formula & case & method & remark & net GPC (Ir, 200 °C) [atoms/nm²] & net GPC (Ir, 300 °C) [atoms/nm²] \\
\hline
Ir-on-Ir(111) thermal ALD (precursor: Ir(acac)(CO)2, first co-reactant: O3, second co-reactant: H2) & doses: 10 Pa for 2 s then 100 Pa for 10 s then 100 Pa for 10 s, with 5 s purges, acac: acetylacetonate & a mean-field microkinetic model on rev-vdW-DF2 (worse than guessing on published processes) & this model missed its lab check; the model has no sink for the precursor's carbon, so any that stays limits growth; self-limited growth & 2.2 & 3.7 \\